* β-FeB (space group Pnma), (001) facet, 4.0-Å-thick slab: PBEsol density of states within about 0.2 eV of the Fermi level 0.401 states/eV per atom, spin polarisation near the Fermi level -33.87 %, largest spin moment on one atom 2.297 μB
* Pd<sub>4</sub>W (space group I4/m), (001) facet, 5.7-Å-thick slab: PBEsol calculated band gap 0.00 eV
* In<sub>7</sub>Ag<sub>4</sub>Au (space group Amm2), point defect B<sub>i</sub>[0], relative to the pure elements, supercell of 24 atoms: TM (remark: doubtful: it includes the strain energy of another functional's geometry) formation energy 1.66 eV
* SnNbTa (space group I4mm): HSE06 density of states within about 0.2 eV of the Fermi level 0.324 states/eV per atom, mean Fermi velocity 5.874 10⁵ m/s
* AuMnO<sub>3</sub> (space group P2<sub>1</sub>/m), (100) facet, 13.3-Å-thick slab: r2SCAN (remark: not the ground state) magnetic moment 0.67 μB/atom
* Zn<sub>3</sub>Mg<sub>3</sub>S<sub>5</sub>Se (space group Cm): HISS calculated widest gap near the Fermi level 4.159 eV, calculated gap between filled and empty levels 4.159 eV
* HfSc<sub>2</sub>P<sub>2</sub> (space group P4/mbm): AM05 density of states within about 0.4 eV of the Fermi level 0.700 states/eV per atom
* Mo<sub>2</sub>Ti (space group I4/mmm), (110) facet, 6.6-Å-thick slab: HSE06 calculated band gap 0.00 eV
* Na<sub>2</sub>RbCsSe<sub>2</sub> (space group P4mm), point defect Na<sub>i</sub>[0], supercell of 24 atoms: AM05 calculated widest gap near the Fermi level 1.811 eV, calculated gap between filled and empty levels 0.000 eV
* CsIF<sub>6</sub> (space group R-3): PBEsol electron effective mass 2.51 m_e
* Sr<sub>2</sub>BaO (space group Fd-3m), point defect O<sub>i</sub>[0], relative to the pure elements, supercell of 32 atoms: LDA (remark: doubtful: it includes the strain energy of another functional's geometry) formation energy -5.84 eV
* Ti<sub>3</sub>HfC<sub>2</sub>As<sub>2</sub> (space group P3m1), point defect Sc<sub>Ti</sub> (site 1 of 3), 1/12 substitution: SOGGA11 density of states within about 0.4 eV of the Fermi level 0.560 states/eV per atom
* Sn4BiAsP (space group P21/m): BEEF-vdW (remark: doubtful: it includes the strain energy of another functional's geometry) formation energy 0.07 eV/atom
* hexagonal GeSb<sub>4</sub>Te<sub>7</sub> (space group P-3m1), point defect Y<sub>Sb</sub> (site 1 of 2), 1/12 substitution: rVV10 (remark: doubtful) substitution energy -2.89 eV
* AlAgS<sub>2</sub> (space group P3m1): r2SCAN median energy of the optical transitions 6.219 eV
* YScSe2 (space group P4/mmm), Te substituting for Se (next to 2 Sc and 4 Y), 1 in 16: HSE06 substitution energy 1.24 eV
* beta-BiCsS<sub>2</sub>, (001) facet, 10.8-Å-thick slab: PBEsol electron affinity 2.61 eV
* In<sub>5</sub>NiPd<sub>6</sub> (space group Immm), (001) facet, 12.9-Å-thick slab: r2SCAN density of states within about 0.2 eV of the Fermi level 0.460 states/eV per atom
* AgPd<sub>8</sub>ZnZr<sub>2</sub> (space group I4mm), middle pair: r2SCAN (remark: doubtful: the result may have an error that comes from the set-up or the analysis) interaction energy of the pair (negative for attraction) -0.816 eV
* Ga<sub>2</sub>PtMgSr (space group Imm2), (100) facet, 4.4-Å-thick slab: r2SCAN mean distance to the nearest neighbour 2.627 Å, distance between the film's outermost nuclei 3.889 Å, shortest distance between two atoms 2.445 Å
* InScLa<sub>2</sub>O<sub>6</sub> (space group P2<sub>1</sub>/c), (010) facet, 11.3-Å-thick slab: r2SCAN+D3(BJ)-ATM surface energy 1.42 J/m2
* RbKCl2 (space group Fm-3m), Na substituting for Rb, 1 in 8: HSE06 calculated widest gap near the Fermi level 6.168 eV, calculated gap between filled and empty levels 6.168 eV
* CuBS<sub>2</sub> (space group I-42d), point defect Te<sub>Cu</sub>, 1/8 substitution: LDA (remark: doubtful) net spin moment of the cell 0.240 μB, largest spin moment on one atom 0.109 μB
* CsO (space group Cmce), (110) facet, 10.6-Å-thick slab: HSE12s calculated smallest direct gap 2.127 eV
* Nb<sub>4</sub>C<sub>2</sub>SiGe (space group P-6m2), point defect P<sub>C</sub>, 1/8 substitution: HSE06 density of states within about 0.4 eV of the Fermi level 0.297 states/eV per atom
* cubic Ti<sub>2</sub>C, point defect La<sub>Ti</sub>, 1/32 substitution: optB88-vdW density of states within about 0.4 eV of the Fermi level 0.604 states/eV per atom
* Ge<sub>2</sub>O<sub>3</sub>, point defect V<sub>Ge</sub>[0] (3-fold site) in a sheet, supercell of 30 atoms: PBEsol (remark: doubtful) electron affinity 2.80 eV
* VGdO<sub>4</sub>, (100) thin film, t ≈ 7 Å, outermost O atoms replaced with Se: EV93 largest spin moment on one atom 6.751 μB
* Mo<sub>13</sub>Nb<sub>2</sub>Ta (space group P4/mmm): HSE06 volume 15.8 Å³/atom
* Ti4Co7Ge6 (space group Im-3m), Nb substituting for Ti, 1 in 8: r2SCAN substitution energy 0.92 eV
* Cu<sub>2</sub>Ag<sub>3</sub> (space group P4/mmm): EAM (force field) volume 14.9 Å³/atom
* Zn<sub>5</sub>Pt<sub>6</sub>Mn (space group Cmmm), (010) facet, 6.0-Å-thick slab: PBEsol (remark: not the ground state) spin polarisation near the Fermi level -8.87 %, largest spin moment on one atom 3.697 μB